Computed values

With LAK on r²SCAN geometries, we obtain for an O atom (bonded to 1 In, 2 Ga and 1 Zn; 3.23 Å from the defect) at an O vacancy (charge +2; the missing O was bonded to 3 In and 1 Ga; nearest metals Ga at 2.1 Å, In at 2.3 Å, In at 2.4 Å, In at 2.5 Å and Zn at 3.1 Å) in amorphous InGaZnO4 (remark: such values missed their lab check; a learned potential made the glass; includes a lasting rearrangement of the glass) a quadrupole coupling C_Q of ¹⁷O of 2.67 MHz.